Calculated properties

compound; symmetry; system; method; remark; result
TaSbO5; Pm, No. 6; +1.6% (100) biaxial strain; LDA; -; "hole mass (harmonic mean over directions) 1.964 m_e; energy relative to the unstrained cell 5.648 meV/atom; mean in-plane stress, positive in tension 4.825 GPa"
TaNbO5; P2/m; +2.25% biaxial strain in the (001) plane, other dimensions held; PBE; -; mean electron mass 1.24 electron masses
SnSSe; -; free-standing 2D crystal; r²SCAN+rVV10; -; theoretical band gap 1.3 eV
Sn3GeO4; Cm, No. 8; -; vdW-DF2; doubtful: it includes the strain energy of another functional's geometry; energy of formation -1.2 eV per atom
Hf3Zr2C4N; Cm, No. 8; (100) in-plane biaxial strain of -3%, no out-of-plane cell relaxation; PBE; -; theoretical band gap 0.0 eV
Cs2Ge2Cl3Br3; Cm, No. 8; -; PBEsol; -; "shortest distance from Br to its first shell of neighbours 2.572 Å; longest distance from Br to its first shell of neighbours 2.734 Å"
LuBiTi2O6; P4/mmm; -; LDA; -; "lattice constant a 3.817 Å; lattice constant c 7.821 Å; density 8.389 g/cm³; mean distance to the nearest neighbour 2.057 Å; shortest distance from O to its first shell of neighbours 1.878 Å; longest distance from O to its first shell of neighbours 2.033 Å"
WMo3S6Se2; Pmm2, No. 25; shear strain of +1.2% between the [100] and [001] directions; HSE06@PBE; -; theoretical smallest direct gap 1.769 eV